DFT results

Calculations on C₄HClN₂S₂ (space group P2₁/c, #14) (at a pressure of 0.5 GPa) with HSE06+D3(BJ) yield a lowest zone-center optical phonon frequency (negative if imaginary) of 28.19 cm⁻¹.
With LDA, we obtain for F₅N₂Sb (space group Immm, #71) a conduction-band effective mass of 1.72 m_0.
Calculations on MoAl8 (space group I4/mmm) with HSE06 yield an electronic density of states near the Fermi level (within about 0.2 eV) of 0.427 states/eV per atom.
With MACE-MPA-0 (machine-learned potential), we obtain for AlCFeSc₂ (space group P4/mmm, #123) a B0 of 107 GPa.